Calculations on Ba$_3$SrFe$_2$O$_9$ (P$\bar{3}$m1) with DFT-PBEsol yield a net spin moment of 0.00 μ_B/atom.
Calculations on Ni$_3$Cu (Pmmn) with EAM (force field) yield a volume of 11.3 Å^3/atom.
With MACE-MPA-0 (machine-learned potential), we obtain for NaTbTe$_2$ (R$\bar{3}$m) a B$_0$ of 27 GPa.
With DFT-PBEsol, we obtain for Mg3La3CoPd2 (P-62m) a volume of 22.4 Å^3/atom.
Calculations on KBaAs (P-62m) with DFT-r2SCAN yield an average electron effective mass of 0.25 mₑ.
Calculations on CaH2Te2 (P-3m1) with rVV10 yield an average electron effective mass of 0.50 mₑ.
With MACE-MPA-0 (machine-learned potential), we obtain for RbMnCl3 (Pm-3m) a B$_0$ of 40 GPa.
Calculations on CaCuOSe (P4/nmm) with WC yield a calculated band gap E$_g$ of 0.00 eV.